Simulation summary

## the reaction N2H4* → 2 NH2* on Ru(10-15) precovered with 2.4 Me-amd per nm², 1.69 nm² cell, Me-amd: N,N'-dimethylacetamidinate
rev-vdW-DF2 results
remark: this method missed its lab check on clean surfaces' barriers; the clean surface's cell may differ in width
energy of the transition state less that on the clean surface, both relative to the gas: 0.64 eV